HSE run on diamond cubic Si (space group Fd-3m), Ge on Si's site next to In on Si's site (remark: Ge_Si–In_Si(0) may not be converged; shallow levels aren't counted) finished: highest stable charge state = 0 e